Simulation summary

Calculations on AgLuFr2I5Br (space group I4mm) with HSE06 (remark: doubtful: it includes the strain energy of another functional's geometry) yield an energy of mixing from Fr2LuAgBr6 and Fr2LuAgI6 in the Fm-3m structure of 2.373 meV/atom.
With PET-MAD-S 1.6 (machine-learned potential), we obtain for AgLuFr2I2Br4 (space group I4/mmm) (remark: doubtful: the cell and its end members may not have kept one structure) an energy of mixing from Fr2LuAgBr6 and Fr2LuAgI6 in the Fm-3m structure of 6.828 meV/atom.